- Pt$_3$S$_4$Se$_2$ in No. 12: rev-vdW-DF2 ΔH$_f$ -0.47 eV atom⁻¹
- LiScNiSn in F-43m: rVV10 ΔH$_f$ -0.57 eV atom⁻¹
- W₂ReS₅Te in Cm, #8: DFT-LDA (remark: doubtful: it includes the strain energy of another functional's geometry) ΔH$_f$ -0.66 eV atom⁻¹
- ZrRu$_4$Al$_3$ in No. 123: GGA-PBEsol ΔH$_f$ -0.65 eV atom⁻¹
- IrAlCu$_6$ in No. 123: PET-MAD-S 1.6 (machine-learned potential) ΔH$_f$ -0.05 eV atom⁻¹
- Mg$_2$Zr$_2$Cd in No. 139: optB86b-vdW ΔH$_f$ -0.04 eV atom⁻¹
- SrNiCuSi in R3m: r²SCAN-L ΔH$_f$ -0.38 eV atom⁻¹
- Cu2HgTiSe4 in I-42m: PET-OMat-S (machine-learned potential) ΔH$_f$ -0.47 eV atom⁻¹
- NaAgZnSnS$_4$ in No. 82: DFT-LDA ΔH$_f$ -0.66 eV atom⁻¹
- Al$_5$PBi$_2$Sb$_2$ in No. 44: PET-OMat-S (machine-learned potential) ΔH$_f$ -0.09 eV atom⁻¹
- Hf$_2$PtTe$_6$ in No. 164: optB88-vdW ΔH$_f$ -0.70 eV atom⁻¹
- ZrPtAl in No. 189: vdW-DF3-opt1 ΔH$_f$ -1.07 eV atom⁻¹
- Ba$_2$MgAl$_2$As$_4$ in No. 12: r²SCAN+D3(BJ)-ATM ΔH$_f$ -1.01 eV atom⁻¹
- Ni$_6$SnPb in No. 65: AM05 ΔH$_f$ -0.06 eV atom⁻¹
- CTiV in No. 156, 3/3 superlattice: HSE (remark: doubtful: it includes the strain energy of another functional's geometry) ΔH$_f$ -0.65 eV atom⁻¹
- Pt$_2$NiAl in No. 123: r²SCAN ΔH$_f$ -0.69 eV atom⁻¹
- LiInS$_2$ in No. 140: r²SCAN+rVV10 (remark: doubtful: it includes the strain energy of another functional's geometry) ΔH$_f$ -0.97 eV atom⁻¹
- ZrTiW2Si2 in P4mm: r²SCAN-L ΔH$_f$ -0.42 eV atom⁻¹
- K2LiBi in Cmcm: GGA-PBEsol ΔH$_f$ -0.43 eV atom⁻¹
- Tl$_3$SO$_4$F in No. 215: HSE ΔH$_f$ -1.43 eV atom⁻¹
- SrCaAu$_2$P$_2$ in No. 44: PET-OMat-S (machine-learned potential) ΔH$_f$ -0.90 eV atom⁻¹
- SnTeS$_4$ in No. 12: r²SCAN+D3(BJ) ΔH$_f$ -0.28 eV atom⁻¹
- Lu$_2$Sc$_3$AgSe$_8$ in No. 160: BEEF-vdW ΔH$_f$ -1.53 eV atom⁻¹
- AgCuGa2 in Pmm2: r²SCAN ΔH$_f$ 0.07 eV atom⁻¹
- In2AlSb3 in Cm: r²SCAN ΔH$_f$ 0.02 eV atom⁻¹
- In$_3$Ga$_2$Bi$_2$ in No. 12: GGA-PBEsol ΔH$_f$ 0.07 eV atom⁻¹
- K$_2$CdThTeS$_3$ in No. 6: HSE (remark: doubtful: it includes the strain energy of another functional's geometry) ΔH$_f$ -1.44 eV atom⁻¹
- MgScIrCu in F-43m: DFT-LDA ΔH$_f$ -0.49 eV atom⁻¹
- Sr$_3$SSe$_2$ in No. 164: DFT-LDA ΔH$_f$ -2.18 eV atom⁻¹
- La$_2$Au$_3$Si in No. 25: PET-OMAD-S (machine-learned potential) (remark: doubtful: it relaxed to a cell whose proportions differ from the given one's by over 8%) ΔH$_f$ -0.85 eV atom⁻¹
- ScNi$_2$Si in No. 194: SCAN ΔH$_f$ -0.79 eV atom⁻¹
- SbTe$_3$Se$_2$ in No. 6: PET-OMAD-S (machine-learned potential) ΔH$_f$ -0.07 eV atom⁻¹